compound  system  functional  remark  result
SiH₂I₂* → SiH₂I* + I* on Ni/Si-terminated NiSi(111) with 2.6 preadsorbed PF₃ per nm²  surface cell area 1.16 nm²  optB88-vdW//rev-vdW-DF2  the same calculation in rev-vdW-DF2 missed its lab check on clean surfaces' barriers; the layer rearranges into a higher form than its reference, and a lower one may exist  reverse activation energy relative to the separately adsorbed products 2.05 eV
SiH₄* + Cl* → SiH₃* + HCl* step on Si-terminated TaSi₂(101̄2) bearing a Cl precoverage of 9.2 atoms per nm²  surface cell area 1.53 nm²  RPBE//rev-vdW-DF2  the surface itself rearranges; the layer rearranges into a higher form than its reference, and a lower one may exist; the layer has a lower arrangement that the search missed; the barrier may be too high, as the path starts above the reactants' lowest state; may include a further rebuilding of the surface; the layer is metastable; only an estimate, as no saddle converged  reverse activation energy relative to the separately adsorbed products 3.04 eV
splitting of Mo(PF₃)₆* into Mo(PF₃)₅* and PF₃* on the (110) face of molybdenum with preadsorbed iodine at 3.4 × 10¹⁴ cm⁻²  surface cell area 1.75 nm²  RPBE//rev-vdW-DF2  an adsorbed state may be short-lived; the barrier may be too high, as the path starts above the reactants' lowest state; only an estimate, as no saddle converged  reverse activation energy relative to the separately adsorbed products 0.63 eV
dissociation of adsorbed SiH₃Cl into SiH₃* and Cl* on the Co/Si-terminated (100) surface of CoSi at a Cp precoverage of 1.9 nm⁻²  surface cell area 1.56 nm²  r2SCAN+rVV10//rev-vdW-DF2  the same calculation in rev-vdW-DF2 missed its lab check on clean surfaces' barriers; the barrier may be too high, as the path starts above the reactants' lowest state; the slab's lower magnetic state isn't used  reverse activation energy relative to the separately adsorbed products 0.75 eV; energy of the activated complex relative to the reactant in the gas phase -1.29 eV